Computed values

[hybrid DFT (HSE06)] chalcopyrite AgInS2 (I-42d), Tl substituting for In, 1 in 8: computed largest Eg near the Fermi energy = 1.270 eV, computed electronic gap between occupied and empty levels = 1.270 eV; vs experiment: undoped AgInS2 (chalcopyrite, I-42d): band gap 1.9 eV (direct, at unspecified low temperature, electroreflectance)
[DFT (LDA)] Ag3Mg4Rh2 (P-3m1), (10-10) surface plane, slab thickness = 7.7 Å (remark: doubtful: it includes the strain energy of another functional's geometry): surface energy = 1.79 J m⁻²
[DFT (r2SCAN)] ZnTa2N4 (I41/amd), Cu substituting for Zn, 1 in 4: substitution energy = 2.26 eV
[DFT-PBEsol] Co2Cu4NiPt (P3m1), (11-20) surface plane, slab thickness = 5.1 Å: net magnetization = 0.49 Bohr magnetons per atom